Computed values

electron-impact production of I⁺ from gaseous BaI with neutral Ba and 2 free electrons in the final state
functional: r²SCAN-D4//ωB97X-D3(BJ)
remark: not checked against measurements; the neutral has a lower form
thermochemical threshold energy at 0 K: 14.01 eV